{"formula": "ordered Mg₀.₅Zn₀.₅O", "sg": "P3m1", "xc": "r2SCAN", "remark": "doubtful: it includes the strain energy of another functional's geometry", "energy relative to the Cmmm (form 1) structure [meV/atom]": -30.01}